At the DFT (PBEsol) level, Gd₂Cl₃ (gadolinium sesquichloride) [C2/m, no. 12] (temperature: 300) shows a share of the heat-carrying phonons' scattering that is by four-phonon collisions at 300 K by the Boltzmann equation in PBEsol of 8.5 % and a free path beyond which half of the heat is carried at 300 K by the Boltzmann equation in PBEsol of 27.4 nm.
According to DFT (PBEsol), aluminate sodalite Ca₄Al₆O₁₂Te (temperature: 300) has a share of the heat-carrying phonons' scattering that is by four-phonon collisions at 300 K by the Boltzmann equation in PBEsol of 18.1 % and a free path beyond which half of the heat is carried at 300 K by the Boltzmann equation in PBEsol of 4.8 nm.